Calculated properties

## thermal ALD of NiSi on Ni/Si-terminated NiSi(111) from Ni(tmeda)Cl2, then Si3H8, doses: 10 Pa for 2 s then 100 Pa for 10 s, with 5 s purges, tmeda: tetramethylethylenediamine
a mean-field microkinetic model on r²SCAN+rVV10//rev-vdW-DF2 (worse than guessing on published processes) results
remark: this model missed its lab check; growth from the precursor alone may be false; the model has no sink for the precursor's carbon, so any that stays limits growth; some by-products' volatility is assumed; the precursor may be bound too weakly, as this method favours another spin; self-limited growth, off the film's composition; the amount may depend on the film's assumed reach
net Ni growth per cycle at 200 °C: 3.4 atoms/nm²
net Si growth per cycle at 200 °C: 6.8 atoms/nm²
net Ni growth per cycle at 300 °C: 17 atoms/nm²
net Si growth per cycle at 300 °C: 34 atoms/nm²
net Ni growth per cycle at 400 °C: 18 atoms/nm²
net Si growth per cycle at 400 °C: 36 atoms/nm²

## thermal ALD of Ni2Si on Ni-terminated δ-Ni2Si(100) (axes b < a < c) from Ni(CH2CHCH2)Cp, then Si3H8, doses: 10 Pa for 2 s then 100 Pa for 10 s, with 5 s purges
a mean-field microkinetic model on RPBE//rev-vdW-DF2 (worse than guessing on published processes) results
remark: this model missed its lab check; growth from the precursor alone may be false; the precursor already loosens a ligand as it lands; the model has no sink for the precursor's carbon, so any that stays limits growth; saturation is unsure, as dense layers rebuild the surface; no growth of Ni2Si, with solid C favoured; that may be false, as this functional puts deposition too far uphill
net Ni growth per cycle at 400 °C: 0.00 atoms/nm²
net Si growth per cycle at 400 °C: 0.00 atoms/nm²

## thermal ALD of NiSi2 on Si-terminated NiSi2(111) from Ni(iPr-dad)2, then Si2Cl6, then H2, doses: 10 Pa for 2 s then 100 Pa for 10 s then 100 Pa for 10 s, with 5 s purges, iPr-dad: 1,4-diisopropyl-1,4-diazabutadiene
a mean-field microkinetic model on RPBE//rev-vdW-DF2 (worse than guessing on published processes) results
remark: this model missed its lab check; growth from the precursor alone may be false; the model has no sink for the precursor's carbon, so any that stays limits growth; no growth of NiSi2; that may be false, as this functional puts deposition too far uphill
net Ni growth per cycle at 400 °C: 0.00 atoms/nm²
net Si growth per cycle at 400 °C: 0.00 atoms/nm²